First-principles data

crystal; space group; system; theory; result
Cr2CaSe4; P2/m; H_i^{0} defect, supercell size: 28 atoms; DFT-HSE06; "calculated largest spacing between adjacent energy levels near the Fermi level 0.566 eV; calculated energy gap between occupied and unoccupied states 0.203 eV; M_tot per cell 25 μB; maximum site-projected spin moment 3.554 μB"
Pd3Tl2Se4; Fmmm; Mg_Tl defect, substituted fraction x = 1/8; DFT-r2SCAN; "calculated largest spacing between adjacent energy levels near the Fermi level 0.258 eV; calculated energy gap between occupied and unoccupied states 0.000 eV"
Ta2SrBa3O9; P-3m1; -; DSH; "calculated largest spacing between adjacent energy levels near the Fermi level 6.175 eV; calculated energy gap between occupied and unoccupied states 6.175 eV"
ordered BaSe0.25Te0.75; Pmmm; S_Te defect (site 2 of 2), substituted fraction x = 1/12; r2SCANh; "calculated largest spacing between adjacent energy levels near the Fermi level 2.490 eV; calculated energy gap between occupied and unoccupied states 2.490 eV"
AlGa4InSb6; P2; Te_Sb defect (next to 1 Al, 2 Ga and 1 In), substituted fraction x = 1/24; DFT-r2SCAN; "calculated largest spacing between adjacent energy levels near the Fermi level 0.396 eV; calculated energy gap between occupied and unoccupied states 0.000 eV"
BiCs2Cl5; I4mm; -; DFT-PBEsol; "calculated largest spacing between adjacent energy levels near the Fermi level 3.193 eV; calculated energy gap between occupied and unoccupied states 3.193 eV"
ordered Sn0.5Ge0.5SSe; P3m1; -; GW (G0W0 from r2SCAN); "calculated largest spacing between adjacent energy levels near the Fermi level 0.833 eV; calculated energy gap between occupied and unoccupied states 0.833 eV"
ScOBr; -; V_Br^{0} defect in a sheet, supercell size: 24 atoms; DFT-HSE06; "calculated largest spacing between adjacent energy levels near the Fermi level 3.355 eV; calculated energy gap between occupied and unoccupied states 1.277 eV; M_tot per cell 1 μB; maximum site-projected spin moment 0.192 μB"